Simulation summary

Formula, Space group, Functional, ΔH_f [eV/atom]
SnSi2Te6, "C2/c, #15", r2SCAN+rVV10, -0.06
Ca4Sb2O9, "P-3c1, #165", DFT (r2SCAN), -2.57
Sc4Co7Ge6, "Im-3m, #229", r2SCAN+rVV10, -0.56
MnFe6Ge, "Cmmm, #65", DFT (r2SCAN), 0.02
Mg30CdZnO32, "P4/mmm, #123", DFT (r2SCAN), -2.86
Ga2SbP, "I-42d, #122", r2SCAN+rVV10, -0.33
Ta4BTe8, "Pbam, #55", r2SCAN+rVV10, -0.47
HfSe, "P-6m2, #187", r2SCAN+rVV10, -1.38